Simulation summary

ordered Ba₀.₇₅Ca₀.₂₅P₂F₁₂ (Fmm2, #42)
functional: HSE06+D3
E_form: -3.1 eV/atom

MgBe₄Se₂S₃ (P3m1, #156)
functional: HSE
computed direct band gap: 4.08 eV

LuHf2O4N (Cmcm), (100) surface
functional: r²SCAN
E_surf: 1.2 J/m^2

Hf2GeSiO8 (C2/m)
functional: HSE
computed direct band gap: 6.74 eV
computed band gap with SOC: 6.74 eV

Fe3Al2B2 (Cmmm)
functional: r²SCAN
shear elastic modulus: 123 GPa
modulus of elasticity: 299 GPa

Cu₁₂Ga₅Al₇S₂₄ (P1, #1), gap: HSE06, wavelength: 589, thickness: 500
functional: r2SCAN with independent particles and HSE06's gap, where absorption reaches 1 per μm
photon energy at which the absorption coefficient reaches 1 μm⁻¹: 2.88 eV

La₄C₅ (Pbam, #55)
functional: r²SCAN
computed band-gap energy: 0.0 eV

ZrNiAu2 (Pmmn)
functional: r²SCAN
total magnetic moment per atom: 0.0 μB/atom